First-principles data

r2SCAN run on ordered Ni2Ge0.5Si0.5 (#11), no spin finished: G = 60 GPa, modulus of elasticity = 163 GPa
r²SCANh run on Cu3SbSe3 (#148) finished: total magnetic moment per atom = 0.00 μ_B/atom
r2SCAN run on BaP2N4 (#46) finished: volume per atom = 13.3 Å3/atom
r2SCAN run on Hg4SiO4 (I41/a) finished: volume per atom = 19.9 Å3/atom